Compound, Symmetry, System, Method, Remark, Result
I4/mmm TiAl3(101)/P-4m2 HgCdTe2(001) [zincblende (100)] Schottky contact, -, -, r2SCAN+rVV10 with HSE06 band edges, this method failed a lab check: a barrier's change between two metals on one substrate, electron barrier height -0.287 eV; hole barrier height 0.719 eV
I-43d Bi4Si3O12(110)/F-43m GaAs(110) heterostructure, -, -, r2SCAN+rVV10 with HSE06 band edges, -, valence band lineup (Bi4Si3O12 measured from GaAs) -2.11 eV; conduction band lineup (Bi4Si3O12 measured from GaAs) 1.41 eV
Fm-3m TiN(100) on F-43m SiC(110), -, -, r2SCAN+rVV10, this method failed a lab check: work of separation, ideal work of separation 2.47 J/m^2
Fm-3m SrO(100)/P3_121 Te(10-10) heterostructure, -, -, r2SCAN+rVV10 with HSE06 band edges, -, valence band lineup (SrO measured from Te) -1.69 eV; conduction band lineup (SrO measured from Te) 2.67 eV
P42/mnm NiF2(110) on C2/m In2Si2O7(010), -, -, r2SCAN+rVV10 with HSE06 band edges, -, valence band lineup (NiF2 measured from In2Si2O7) -0.183 eV; conduction band lineup (NiF2 measured from In2Si2O7) 1.03 eV
P4/nmm Ta2Se(001)/P6_3mc AlN(10-10) Schottky contact, -, -, r2SCAN+rVV10 with HSE06 band edges, this method failed a lab check: a barrier's change between two metals on one substrate, electron barrier height 3.23 eV; hole barrier height 2.41 eV
"Imma BaAg2(011) on top of Fm-3m Au(110), lattice match 3", -, -, r2SCAN+rVV10, -, ideal work of separation 1.96 J/m^2; shortest interatomic distance across the interface 2.75 Å; ΔΦ (BaAg2 relative to Au) -2.77 eV
junction between AlAsSb (Sb content 87.5%) and GaSb on a (001) GaSb substrate, -, -, HSE06+SOC, -, conduction band lineup (GaSb measured from AlAs0.125Sb0.875) -0.405 eV; valence band lineup (AlAs0.125Sb0.875 measured from GaSb) -0.514 eV; calculated band gap Eg of AlAs0.125Sb0.875 1.51 eV; calculated band gap Eg of GaSb 0.589 eV
Fm-3m Rb2O(111) on top of P6_3/mmc MoS2(0001), -, -, r2SCAN+rVV10, -, ideal work of separation 0.410 J/m^2; shortest interatomic distance across the interface 3.30 Å; interfacial dipole energy -2.90 eV
Pnma GdGaO3(001)/P2_1/c LaTaO4(001) heterostructure, -, -, r2SCAN+rVV10 with HSE06 band edges, 4f levels left out, valence band lineup (GdGaO3 measured from LaTaO4) -0.702 eV; conduction band lineup (GdGaO3 measured from LaTaO4) 0.123 eV
"Im-3m W(110) on top of P6_3mc MgTe(10-10), lattice match 3", -, -, r2SCAN+rVV10, -, shortest interatomic distance across the interface 2.78 Å; interfacial dipole energy 0.115 eV
Pnnm OsP2(010) on top of P3_121 BeF2(10-10), -, -, r2SCAN+rVV10, -, ideal work of separation 0.940 J/m^2; shortest interatomic distance across the interface 2.21 Å; interfacial dipole energy -1.26 eV
Mg in Cu at 450 K, -, -, DFT-r2SCAN, -, free energy of solute segregation to grain boundaries -0.477 eV; most negative segregation energy -0.618 eV; excess volume per solute atom 5.38 Å³
bilayer with CH on top of arsenene, -, -, r2SCAN+rVV10 with HSE06 band edges, -, conduction band lineup (CH measured from arsenene) 2.47 eV
Pnma Na2S5(011)/Pna2_1 CdP2(100) heterostructure, -, -, r2SCAN+rVV10 with HSE06 band edges, -, valence band lineup (Na2S5 measured from CdP2) -1.32 eV; conduction band lineup (Na2S5 measured from CdP2) -0.654 eV
Cmc2_1 Gd3GaO6(110) on top of Fm-3m YN(100), -, -, r2SCAN+rVV10, -, ideal work of separation 1.28 J/m^2; shortest interatomic distance across the interface 2.35 Å; interfacial dipole energy -0.324 eV
P6_3/mmc BN(0001) on top of P6_3/mmc WS2(0001), -, -, r2SCAN+rVV10, -, ideal work of separation 0.374 J/m^2; shortest interatomic distance across the interface 3.18 Å; interfacial dipole energy -0.171 eV
a-ZrO2/Ti3Y interface, -, -, DFT-r2SCAN, a learned potential made the glass; this method failed a lab check: effective work function on HfO₂, metal gate effective work function 3.59 eV
rock-salt ScC, Fm-3m, "partner: Cu(111), face: (0 0 1)", r2SCAN+rVV10, -, "work of adhesion to Cu(111) (r2SCAN+rVV10) 3.23 J/m^2; ratio of work of adhesion to work of cohesion for the interface with Cu(111) (DFT, r2SCAN+rVV10) 0.867; γ_int with Cu(111) (r²SCAN+rVV10) 0.26 J/m^2"
monoclinic Sc4Cu2In5, P2/m, -, DFT-r2SCAN, -, "W_adh with Al(001) (DFT, r²SCAN) 1.32 J/m^2; wetting ratio with the aluminum (001) surface calculated using the r²SCAN meta-GGA 0.617"
film of a-Al2Hf2O7 on GaN, -, -, r2SCAN with hybrid band edges, a learned potential made the glass; this method failed a lab check: barrier for electrons, "conduction band offset (CBO, Al2Hf2O7 relative to GaN) 2.36 eV"
"P6_3/mmc InSe(0001)/I-42d AgGaSe2(101) heterostructure, lattice match 2", -, -, r2SCAN+rVV10 with HSE06 band edges, -, valence band lineup (InSe measured from AgGaSe2) -0.189 eV; conduction band lineup (InSe measured from AgGaSe2) -0.455 eV
"Cmcm ZrSi2(001)/C2/c SrGa4O7(100) Schottky contact, lattice match 2", -, -, r2SCAN+rVV10 with HSE06 band edges, this method failed a lab check: a barrier's change between two metals on one substrate, electron barrier height 0.974 eV; hole barrier height 3.40 eV
P2_13 RuSi(100) on top of I4/mmm Sr4P2O(001), -, -, r2SCAN+rVV10, -, ideal work of separation 2.01 J/m^2; shortest interatomic distance across the interface 2.46 Å; interfacial dipole energy 2.01 eV